Calculated properties

Task: estimate the SOGGA result for the (110) surface of Al2GeSe (I-42d) (6.1 Å film) (remark: doubtful: it includes the strain energy of another functional's geometry).
Answer: surface energy 0.73 J/m2

Q: What does HISS give for the Ge_P defect in Fe2P2O7 (C2/m) (site fraction 1/6) (remark: doubtful: the cells may differ in a second way, such as a distortion that only some of them made, so their differences needn't come from the stated change)?
A: The theoretical widest gap near the Fermi level is 2.834 eV and the theoretical gap between filled and empty levels is 0.399 eV.

Task: estimate the TASK result for a (11-20)-oriented surface of VTa2O6 (P-31m) (d_slab = 7.7 Å).
Answer: net moment 0.26 μB/atom

Q: What does MS0 give for a (110)-oriented surface of Al2AsBi (I-42d) (d_slab = 10.6 Å)?
A: The ionization energy is 5.01 eV.

Task: estimate the SOGGA result for the Fe_Cu defect in Al4Cu2Rh (Cmmm) (site fraction 1/8) (remark: doubtful).
Answer: net spin moment of the cell 0.391 μB and largest spin moment on one atom 0.366 μB

Q: What does r2SCAN meta-GGA give for WRu3Ge4 (R3)?
A: The density of states within about 0.4 eV of the Fermi level is 0.582 states/eV per atom.

Task: estimate the HSE06 hybrid DFT result for a (110)-oriented surface of GaZnPdRu (F-43m) (d_slab = 4.2 Å).
Answer: theoretical band gap 0.00 eV

Q: What does DFT-LDA give for a (010)-oriented surface of GeSi5 (P21/m) (3.9-Å-thick slab passivated with hydrogen)?
A: The electron affinity is 3.13 eV.

Task: estimate the DFT (PBEsol) result for PtSrAs (P-6m2).
Answer: density of states within about 0.2 eV of the Fermi level 0.490 states/eV per atom and mean Fermi velocity 5.916 10⁵ m/s

Q: What does HSE06 hybrid DFT give for WTiTaZrC4 (Cm)?
A: The energy of formation is -0.68 eV/atom.

Q: What does r2SCAN+D4 give for the V_P (q = 0) defect (site 1 of 2) in Al3N2P (Cm) (36 atoms/cell)?
A: The net spin moment of the cell is 1 μB and the largest spin moment on one atom is 0.065 μB.

Q: What does DFT (PBEsol) give for a (001)-oriented film of NiSi (t ≈ 8 Å, outermost Ni atoms replaced with Ti)?
A: The mean distance to the nearest neighbour is 2.322 Å, the height between the outermost atoms is 7.734 Å and the distance from a replaced site to the nearest atom of the rest of the film is 2.559 Å.

Task: estimate the r2SCAN meta-GGA result for the F_O defect (4-fold site) in AgKCO3 (Ibca) (site fraction 1/12).
Answer: net spin moment of the cell 1 μB and largest spin moment on one atom 0.079 μB

Q: What does rVV10 give for a 2D sheet of BiSnSbTe4 (P2/m) (2-layer)?
A: The electron affinity is 4.58 eV.

Task: estimate the DFT (PBEsol) result for RuWB4 (P-6m2).
Answer: bulk modulus 318 GPa

Task: estimate the DFT (PBEsol) result for the C_N defect in Ti4SiN2 (Cmcm) (site fraction 1/12).
Answer: substitution energy 1.91 eV

Q: What does r2SCAN meta-GGA give for GaNiSc2 (P4/mmm)?
A: The lattice constant a is 3.235 Å, the lattice constant c is 6.546 Å, the density is 5.292 g/cm³, the mean distance to the nearest neighbour is 2.780 Å and the shortest distance between two atoms is 2.745 Å.

Q: What does HSE06 hybrid DFT give for the In_Zn defect (next to 2 Se and 2 Te) in Zn4SSe2Te (Amm2) (site fraction 1/16)?
A: The theoretical widest gap near the Fermi level is 1.419 eV and the theoretical gap between filled and empty levels is 0.000 eV.

Q: What does r2SCAN meta-GGA give for a (101)-oriented surface of Al3Ag4 (I4/mmm) (d_slab = 8.5 Å)?
A: The surface energy is 1.04 J/m2.

Q: What does HSE06 hybrid DFT give for the Pd_Cu defect (site 2 of 4) in ordered Sr0.25Ca0.75Cu (P3m1) (site fraction 1/16)?
A: The density of states within about 0.4 eV of the Fermi level is 0.504 states/eV per atom.

Task: estimate the DFT (PBEsol) result for TaHfSb2 (P21).
Answer: bulk modulus 140 GPa

Q: What does r2SCAN meta-GGA give for the In_Zn defect in ZnPtSr (P63/mmc) (site fraction 1/8)?
A: The substitution energy is 0.12 eV.

Q: What does BEEF-vdW give for TaRuRhGe (I-4m2) (remark: doubtful: it includes the strain energy of another functional's geometry)?
A: The energy of formation is -0.42 eV/atom.

Q: What does r2SCAN meta-GGA give for a (10-10)-oriented surface of InZnPd4Sc2 (R-3m) (d_slab = 6.5 Å)?
A: The mean distance to the nearest neighbour is 2.638 Å, the distance between the film's outermost nuclei is 5.288 Å and the shortest distance between two atoms is 2.507 Å.

Task: estimate the OFR2 result for Al substituting for Si (next to 3 Mo, 5 Si and 2 W) in W3MoGe2Si6 (C2/m) (1 in 18).
Answer: density of states within about 0.4 eV of the Fermi level 0.189 states/eV per atom

Q: What does r2SCAN+rVV10 give for a neutral S vacancy (next to 3 Zr) in ZrMoS2Te2 (P3m1) (24-atom cell)?
A: The density of states within about 0.4 eV of the Fermi level is 0.345 states/eV per atom.

Task: estimate the r2SCAN meta-GGA result for ZnMg3C4N8 (C2).
Answer: hole mass (harmonic mean over directions) 2.054 m_e and energy of mixing from ZnCN2 and MgCN2 in the I-42d structure 1.051 meV/atom

Task: estimate the r2SCANh result for Cr substituting for V in tetragonal zircon BiVO4 (I41/amd) (1 in 6).
Answer: theoretical widest gap near the Fermi level 1.340 eV, theoretical gap between filled and empty levels 1.340 eV, net spin moment of the cell 1 μB and largest spin moment on one atom 0.947 μB

Q: What does DFT-LDA give for Ti4N3 (R-3m) (remark: doubtful: the average over energy may be far from the value at the Fermi level itself, and can even change the other way)?
A: The density of states within about 0.4 eV of the Fermi level is 0.481 states/eV per atom.

Task: estimate the HSE06 hybrid DFT result for a (11-20)-oriented surface of InHf4MgN2 (P-6m2) (d_slab = 6.4 Å) (remark: doubtful: it includes the strain energy of another functional's geometry).
Answer: surface energy 1.82 J/m2

Task: estimate the N12 result for NbSr6O8 (Fm-3m).
Answer: density of states within about 0.4 eV of the Fermi level 0.422 states/eV per atom

Q: What does rVV10 give for a 2D sheet of Sn3Se3S (P21/m) (1-layer-thick film)?
A: The theoretical band gap is 0.28 eV.